First-principles data

Compound  Space group  Method  Result
KBiFeSbO6  R3  r2SCAN  calculated minimum direct band gap 1.71 eV
TlLuO2  P63/mmc  r²SCANh  calculated minimum direct band gap 2.19 eV; crystallographic density Dx 10.65 g/cm3
MgSiF6  Fm-3m  HSE06  calculated minimum direct band gap 10.02 eV
BeZr6Cl12  R-3  HSE06  calculated minimum direct band gap 1.66 eV
KAlH2  Cmcm  HSE06  calculated minimum direct band gap 1.77 eV; crystallographic density Dx 1.44 g/cm3; energy relative to competing phases -1 meV atom⁻¹
Cs5InSn3  P21/m  HSE06  calculated minimum direct band gap 0.78 eV
Li3BO3 (trilithium borate)  R3m  HSE06  calculated minimum direct band gap 7.66 eV
Cs2InGaCl6  Fm-3m  HSE06  calculated minimum direct band gap 2.99 eV
Li2MnTeSe  R3m  HSE06  calculated minimum direct band gap 2.79 eV
Sr2Lu6O11  C2/m  HSE06  calculated minimum direct band gap 5.34 eV; crystallographic density Dx 8.71 g/cm3; energy relative to competing phases 36 meV atom⁻¹
Be4AlPS4  I-4  r2SCAN  calculated minimum direct band gap 2.83 eV
Cs3SbS4 (cesium thioantimonate(V))  I-43m  HSE06  calculated minimum direct band gap 3.46 eV